SrSbS3 in C2/m | r2SCAN+rVV10 | hydrostatic bulk modulus 28.3 GPa